[LDA] hexagonal CaC12 (P6/mmm, No. 191): electronic DOS in a window of about ±0.4 eV centered on the Fermi energy = 0.187 states/eV per atom
[SevenNet-0 (machine-learned potential)] cubic ScAg2In (Fm-3m, No. 225), copper on the silver site, 1 in 16: substitution energy = 0.16 eV
[optB88-vdW] NiAs-type AlP (P63/mmc), Ge substituting for Al, 1 in 36 (remark: doubtful): electronic DOS in a window of about ±0.4 eV centered on the Fermi energy = 0.200 states/eV per atom
[LDA] tetragonal Ag2InBSe4 (I-4, No. 82): electron effective mass = 0.07 m0
[PBEsol] trigonal Pt2Al3 (P-3m1, No. 164), tungsten on the platinum site, 1 in 18: substitution energy = 4.47 eV
[r2SCAN] orthorhombic Mn2HfWO8 (Cmmm, No. 65), (010) slab, 3.5 Å film (remark: not the ground state): computed E_gap = 1.37 eV
[r2SCAN] RuCu3Al8 (Pm-3m), Zn substituting for Cu, 1 in 6: electronic DOS in a window of about ±0.4 eV centered on the Fermi energy = 0.389 states/eV per atom
[SevenNet-l3i5 (machine-learned potential)] cubic ScIrCoSn (F-43m, No. 216), (110) slab, 6.7 Å film: specific surface energy = 1.15 J m⁻²
[PBEsol] orthorhombic Ga5As3Te3 (Pmm2, No. 25), germanium on the gallium site (next to 3 As and 1 Te), 1 in 15: substitution energy = 1.35 eV
[LDA] SrTeO4 (C2/c), (001) surface, 4.1 Å film (remark: doubtful: it includes the strain energy of another functional's geometry): specific surface energy = 0.64 J m⁻²
[HSE06] monoclinic Cd4HgZnTe6 (Cm, No. 8), neutral hydrogen at an interstitial site, 36-atom cell, from the pure elements (remark: doubtful: it includes the strain energy of another functional's geometry): defect formation enthalpy ΔHf = 1.92 eV
[HISS+SOC] HfTiSnS6, neutral sulfur vacancy (site 1 of 2) in a sheet, 36-atom cell: ionization potential = 6.71 eV
[PBEsol] Co2Pt3NiAu2 (P-1): net magnetic moment μ = 0.64 Bohr magnetons per atom
[HISS] monoclinic Ca2MgCo2 (C2/m, No. 12): electronic DOS in a window of about ±0.4 eV centered on the Fermi energy = 0.453 states/eV per atom, spin polarization near EF = -9.87 %, highest spin moment of any atom = 1.993 Bohr magnetons
[SOGGA] triclinic RbSbF3Br (P-1, No. 2), (010) slab, 13.6 Å film: ionization potential = 5.86 eV
[HISS+SOC] tetragonal CaGa2SiN4 (I-42m, No. 121): electron effective mass = 0.27 m0